Computed values

* bare Si(100), with buckled dimers (p(2×2)), reaction SiMe3Cl → SiMe3* + Cl* (dissociative adsorption), 1.18 nm² slab cell: transition-state theory on HSE06-D3(BJ)//r2SCAN+rVV10 (remark: r2SCAN+rVV10 missed its lab check on barriers) log10 of the surface reaction rate constant in s⁻¹, starting from the adsorbed state, at 400 °C 9.1
* amorphous SiO2 with 4.1 OH per nm², reaction O-H* + SiHCl3 → O-SiHCl2* + HCl (first ligand exchange), 1.45 nm² cell: transition-state theory on rev-vdW-DF2//r2SCAN+rVV10 (remark: r2SCAN+rVV10 missed its lab check on barriers; one patch of a glass that a learned potential made) log10 of the surface reaction rate constant in s⁻¹, starting from the adsorbed state, at 300 °C 3.2, log10 of the surface reaction rate constant in s⁻¹, starting from the adsorbed state, at 400 °C 4.4
* clean Ge(001)-2x1, reaction C (second layer) + Ge (top layer) → C (top layer) + Ge (second layer) (direct exchange between the top two layers; the two bonded atoms swap places directly, with no adatom or vacancy to help), 2.56 nm² slab cell: transition-state theory on rev-vdW-DF2//r2SCAN+rVV10 (remark: not checked against measurements) log10(k/s⁻¹) at 300 °C -2.1, log10(k/s⁻¹) at 400 °C 0.2, log10(k/s⁻¹) at 500 °C 1.9
* 2×1-reconstructed Si(001), otherwise H-terminated, reaction SiH3Cl(g) → SiH3* + Cl* (dissociative adsorption) at the two atoms of one dimer (bare Ge and bare Ge), 2.36 nm² slab cell: transition-state theory on r2SCAN+rVV10 (remark: this method missed its lab check on barriers) log10 of the surface reaction rate constant in s⁻¹, starting from the adsorbed state, at 800 °C 10.1, log10 of the surface reaction rate constant in s⁻¹, starting from the adsorbed state, at 1000 °C 10.4